Computed values

[r²SCAN] Mg3Zn4Te7 [R3m]: CBM effective mass = 0.15 m_e